Formula, Symmetry, Method, Calculated VBM–CBM gap [eV]
HfH2P2O6, P-3m1, HSE06, 6.7